Compound  Case  Functional  Remark  Result
In-Ga-Zn oxide (amorphous, 4:1:1 metal atomic ratio)  O atom (bonded to 3 In; 3.16 Å from the defect) at an O vacancy (charge 0; the missing O was bonded to 4 In; nearest metals In at 1.9 Å, In at 2.2 Å, In at 2.3 Å, In at 2.7 Å and In at 3.9 Å)  HSE06 on r2SCAN geometries  such values missed their lab check; a learned potential made the glass  C_Q(¹⁷O) 5.54 MHz
amorphous In-Ga-Zn oxide (In:Ga:Zn = 1:1:4)  O atom (bonded to 1 In, 1 Ga and 2 Zn; 3.66 Å from the defect) at interstitial H (charge -1; as a hydroxyl; nearest metals Zn at 2.5 Å, Zn at 2.5 Å, Zn at 2.5 Å, Zn at 2.8 Å and Ga at 3.2 Å)  LAK on r2SCAN geometries  such values missed their lab check; a learned potential made the glass; it may ionize in a larger cell; metals trap two of the electrons, and in HSE06 such forms are almost never as stable as charge +1  C_Q(¹⁷O) 3.88 MHz
InGaZnO4 (amorphous)  O atom (bonded to 2 In and 2 Zn; 2.99 Å from the defect) at an O vacancy with one H 4.1 Å away (charge -1; as H on metal; the missing O was bonded to 2 Ga and 1 Zn; the metals nearest to the vacant site are In at 2.0 Å, In at 2.1 Å, In at 2.4 Å, Ga at 2.8 Å and Ga at 3.5 Å)  r2SCAN  such values missed their lab check; a learned potential made the glass; it may ionize in a larger cell; metals trap two of the electrons, and in HSE06 such forms are almost never as stable as charge +1  C_Q(¹⁷O) -3.63 MHz; asymmetry parameter η of the electric field gradient tensor 0.34
amorphous In-Ga-Zn oxide (In:Ga:Zn = 1:2:1)  O atom (neighbours Ga at 1.88 Å (which has 4 O), Ga at 1.94 Å (5 O), Ga at 1.96 Å (4 O); 3.22 Å from the defect) at an O vacancy holding one H (charge +1; as H on metal; the missing O was bonded to 1 In and 2 Ga; nearest metals Ga at 1.8 Å, Ga at 2.2 Å, In at 3.3 Å, In at 3.4 Å and Ga at 3.5 Å)  LAK on r2SCAN geometries  such values missed their lab check; a learned potential made the glass  C_Q(¹⁷O) 5.37 MHz; asymmetry parameter η of the electric field gradient tensor 0.55
amorphous Ga-Zn-O with Ga:Zn = 5:1  O atom (bonded to 2 Ga and 1 Zn; 2.34 Å from the defect) at an O vacancy (charge 0; the missing O was bonded to 3 Ga; nearest metals Ga at 1.2 Å, Ga at 1.7 Å, Ga at 2.6 Å, Ga at 3.1 Å and Ga at 3.1 Å)  r2SCAN  such values missed their lab check; a learned potential made the glass; includes a lasting rearrangement of the glass  C_Q(¹⁷O) 5.24 MHz; asymmetry parameter η of the electric field gradient tensor 0.80
amorphous In-Ga-O with In:Ga = 1:1  O atom (bonded to 3 In and 1 Ga; 2.79 Å from the defect) at interstitial H (charge -1; as a hydroxyl; nearest metals Ga at 2.4 Å, In at 2.5 Å, In at 2.6 Å, Ga at 3.1 Å and In at 3.2 Å)  LAK on r2SCAN geometries  such values missed their lab check; a learned potential made the glass; metals trap two of the electrons, and in HSE06 such forms are almost never as stable as charge +1; includes a lasting rearrangement of the glass  C_Q(¹⁷O) 2.30 MHz
amorphous In-Ga-O with In:Ga = 1:2  O atom (bonded to 2 Ga; to 1 In and 2 Ga without the defect; 3.68 Å from the defect) at an O vacancy holding two H (charge +2; as one H on metal and a hydroxyl; the missing O was bonded to 2 In and 1 Ga; nearest metals Ga at 1.9 Å, In at 2.7 Å, Ga at 3.0 Å, Ga at 3.2 Å and In at 3.4 Å)  r2SCAN  such values missed their lab check; a learned potential made the glass  C_Q(¹⁷O) 3.93 MHz; asymmetry parameter η of the electric field gradient tensor 0.82
amorphous Ga-Zn-O with Ga:Zn = 1:5  O atom (bonded to 1 Ga and 3 Zn at 1.85 to 2.33 Å), quenched sample no. 7, free of defects  LAK on r2SCAN geometries  such values missed their lab check; a learned potential made the glass  C_Q(¹⁷O) -3.22 MHz
amorphous In-Ga-Zn oxide (In:Ga:Zn = 3:2:1)  O atom (bonded to 3 In and 1 Zn; 3.24 Å from the defect) at an O vacancy (charge +2; the missing O was bonded to 2 In, 1 Ga and 1 Zn; nearest metals In at 2.4 Å, In at 2.5 Å, Ga at 2.6 Å, Zn at 2.9 Å and Zn at 3.0 Å)  r2SCAN  such values missed their lab check; a learned potential made the glass  C_Q(¹⁷O) -3.60 MHz; asymmetry parameter η of the electric field gradient tensor 0.81
In-Ga-Zn oxide (amorphous, 1:4:1 metal atomic ratio)  O atom (bonded to 1 In and 2 Ga; 2.76 Å from the defect) at an O vacancy (charge +2; the missing O was bonded to 1 In, 1 Ga and 1 Zn; nearest metals Ga at 2.4 Å, Zn at 2.6 Å, In at 2.6 Å, Ga at 2.8 Å and Ga at 2.9 Å)  HSE06 on r2SCAN geometries  such values missed their lab check; a learned potential made the glass  C_Q(¹⁷O) 5.93 MHz
amorphous In-Ga-O with In:Ga = 3:1  O atom (bonded to 1 In and 2 Ga; 3.41 Å from the defect) at two interstitial H from a split H2 (charge 0; as one H on metal and a hydroxyl; the metals nearest to either H are In at 1.9 Å, In at 2.4 Å, Ga at 2.4 Å, In at 2.5 Å and In at 2.9 Å)  HSE06 on r2SCAN geometries  such values missed their lab check; a learned potential made the glass  C_Q(¹⁷O) 5.06 MHz
amorphous In-Ga-Zn oxide (In:Ga:Zn = 5:1:3)  O atom (bonded to 3 In and 1 Zn; 3.19 Å from the defect) at an O vacancy with one H 3.7 Å away (charge +1; as H on metal; the missing O was bonded to 3 In and 1 Zn; the metals nearest to the vacant site are Zn at 1.6 Å, In at 2.1 Å, In at 2.6 Å, Zn at 3.0 Å and In at 3.0 Å)  HSE06 on r2SCAN geometries  such values missed their lab check; a learned potential made the glass  C_Q(¹⁷O) 1.92 MHz
amorphous Ga-Zn-O with Ga:Zn = 2:1  O atom (bonded to 2 Ga and 1 Zn; 2.55 Å from the defect) at an O vacancy (charge +2; the missing O was bonded to 2 Ga and 1 Zn; nearest metals Ga at 2.1 Å, Zn at 2.1 Å, Ga at 2.5 Å, Zn at 2.8 Å and Ga at 3.1 Å)  r2SCAN  such values missed their lab check; a learned potential made the glass; includes a lasting rearrangement of the glass  C_Q(¹⁷O) 6.35 MHz; asymmetry parameter η of the electric field gradient tensor 0.34
amorphous In-Zn-O with In:Zn = 1:2  O atom (bonded to 2 In and 2 Zn; 3.61 Å from the defect) at an O vacancy (charge +2; the missing O was bonded to 4 Zn; nearest metals Zn at 2.0 Å, Zn at 2.4 Å, Zn at 2.8 Å, Zn at 2.8 Å and Zn at 3.1 Å)  LAK on r2SCAN geometries  such values missed their lab check; a learned potential made the glass; includes a lasting rearrangement of the glass  C_Q(¹⁷O) 3.13 MHz
amorphous In-Zn oxide (In:Zn = 5:1)  O atom (bonded to 3 In and 1 Zn; 3.02 Å from the defect) at an O vacancy holding one H (charge -1; as H on metal; the missing O was bonded to 3 In; nearest metals In at 1.8 Å, In at 2.1 Å, In at 2.4 Å, In at 3.4 Å and In at 3.6 Å)  r2SCAN  such values missed their lab check; a learned potential made the glass; it may ionize in a larger cell; metals trap two of the electrons, and in HSE06 such forms are almost never as stable as charge +1  C_Q(¹⁷O) 1.16 MHz; asymmetry parameter η of the electric field gradient tensor 0.84
amorphous In-Zn-O with In:Zn = 1:1  O atom (bonded to 2 In and 2 Zn at 1.90 to 2.21 Å), quenched sample no. 5, free of defects  r2SCAN with semicore states  such values missed their lab check; a learned potential made the glass  C_Q(¹⁷O) -1.29 MHz
In-Ga-Zn oxide (amorphous, 2:1:2 metal atomic ratio)  O atom (bonded to 1 In, 1 Ga and 2 Zn; 3.53 Å from the defect) at interstitial H (charge +1; as a hydroxyl; nearest metals Zn at 2.4 Å, Zn at 2.4 Å, In at 2.5 Å, In at 2.6 Å and Ga at 2.7 Å)  HSE06 on r2SCAN geometries  such values missed their lab check; a learned potential made the glass  C_Q(¹⁷O) -1.39 MHz
In-Ga-Zn oxide (amorphous, 1:3:2 metal atomic ratio)  O atom (bonded to 1 Ga and 2 Zn at 1.82 to 1.99 Å) (the lower in coupling of 2 such), quenched sample no. 6, free of defects  r2SCAN with semicore states  such values missed their lab check; a learned potential made the glass  C_Q(¹⁷O) 4.15 MHz
amorphous In-Zn-O with In:Zn = 2:1  O atom (bonded to 3 In and 1 Zn; 2.87 Å from the defect) at an O vacancy (charge 0; the missing O was bonded to 4 In; nearest metals In at 2.0 Å, In at 2.0 Å, In at 2.5 Å, In at 2.6 Å and In at 3.3 Å)  HSE06 on r2SCAN geometries  such values missed their lab check; a learned potential made the glass; it may ionize in a larger cell; includes a lasting rearrangement of the glass  C_Q(¹⁷O) 2.92 MHz
Ga2O3 (amorphous)  O atom (bonded to 4 Ga at 1.91 to 2.28 Å), quenched sample no. 6, free of defects  r2SCAN with semicore states  such values missed their lab check; a learned potential made the glass  C_Q(¹⁷O) 3.89 MHz
amorphous Ga-Zn-O with Ga:Zn = 1:1  O atom (bonded to 1 Ga and 2 Zn; 3.57 Å from the defect) at an O vacancy holding one H (charge +1; as H on metal; the missing O was bonded to 1 Ga and 3 Zn; nearest metals Zn at 1.9 Å, Zn at 1.9 Å, Ga at 2.0 Å, Zn at 2.4 Å and Zn at 3.7 Å)  HSE06 on r2SCAN geometries  such values missed their lab check; a learned potential made the glass  C_Q(¹⁷O) 6.05 MHz
In-Ga-Zn oxide (amorphous, 1:3:6 metal atomic ratio)  O atom (bonded to 1 In, 1 Ga and 1 Zn; 2.66 Å from the defect) at an O vacancy holding one H (charge -1; as H on metal; the missing O was bonded to 1 Ga and 3 Zn; nearest metals Zn at 1.5 Å, Ga at 1.7 Å, Zn at 2.0 Å, Zn at 2.3 Å and Ga at 3.4 Å)  HSE06 on r2SCAN geometries  such values missed their lab check; a learned potential made the glass; metals trap two of the electrons, and in HSE06 such forms are almost never as stable as charge +1  C_Q(¹⁷O) 5.25 MHz
In-Ga-Zn oxide (amorphous, 2:1:3 metal atomic ratio)  O atom (neighbours Ga at 1.91 Å (which has 4 O), Zn at 1.96 Å (4 O), Zn at 2.04 Å (4 O), Zn at 2.07 Å (4 O); 2.21 Å from the defect) at an O vacancy (charge +2; the missing O was bonded to 2 Ga and 2 Zn; nearest metals Ga at 2.1 Å, Zn at 2.2 Å, Zn at 2.4 Å, Ga at 2.4 Å and Zn at 3.2 Å)  LAK on r2SCAN geometries  such values missed their lab check; a learned potential made the glass; the sign means little, as η is near 1  C_Q(¹⁷O) 2.38 MHz; asymmetry parameter η of the electric field gradient tensor 0.91
In-Ga-Zn oxide (amorphous, 10:1:1 metal atomic ratio)  O atom (bonded to 2 In and 1 Ga; 3.01 Å from the defect) at an O vacancy (charge +2; the missing O was bonded to 4 In; nearest metals In at 2.3 Å, In at 2.5 Å, In at 2.5 Å, In at 3.1 Å and In at 3.6 Å)  HSE06 on r2SCAN geometries  such values missed their lab check; a learned potential made the glass  C_Q(¹⁷O) 4.47 MHz